First-principles data

monoclinic (P21/c) ZrO2 with Ni on 9.38% of the cation sites and compensating vacancies on 4.69% of the O sites (stress-free, one quasi-random Zr29Ni3O61 cell) was studied in DFT-HSE06 (remark: not checked against measurements), where its computed band-gap energy (counting any defect levels) equals 4.32 eV.